Computed values

α-PbO2-type SnO2, pressurized to 7.5 GPa
functional: GGA-PBEsol
mass per unit volume: 7.241 g/cm³
nearest-neighbor distance averaged over all atoms: 2.016 Å
mean Sn-site bond distance (CN = 7): 2.222 Å
experiment: SnO2 (cassiterite, P42/mnm) at ambient pressure: density = 7 g/cm³ (synthetic)

LaFeO3 [Pm-3m]
functional: GGA-PBEsol
mass per unit volume: 7.236 g/cm³
nearest-neighbor distance averaged over all atoms: 2.068 Å
unit cell dimension a: 3.819 Å
mean Fe-site bond distance (CN = 6): 1.910 Å
experiment: LaFeO3 (orthorhombic, Pnma): density = 6.63 g/cm³